rearranged form of amorphous Al2O3 with F, one impact of a neutral 35 eV Ar atom, incident along the normal, aimed at a point 0.1 Å from the highest Al atom, on a line that passes 0.84 Å from F 1.3 Å above the top and 0.10 Å from Al at the top, slab at 0 K, depths below the host's highest atom, negative above it | r2SCAN molecular dynamics (remark: one trajectory, not a mean; a learned potential made the glass) | potential energy change at 31.2 fs: 8.53 eV | potential energy change at 46.4 fs: 11.10 eV | potential energy change at 66.8 fs: 16.30 eV | potential energy change at 93.5 fs: 18.31 eV | potential energy change at 118.8 fs: 16.26 eV | potential energy change at 142.5 fs: 16.36 eV
non-crystalline Ga-Zn oxide of metal composition Ga:Zn = 2:1, Ga atom (bonded to 4 O at 1.81 to 1.86 Å), non-defective cell, melt-quench realization 6 | LAK on r2SCAN geometries (remark: such values missed their lab check; a learned potential made the glass) | C_Q (e²qQ/h) of ⁷¹Ga: 18.5 MHz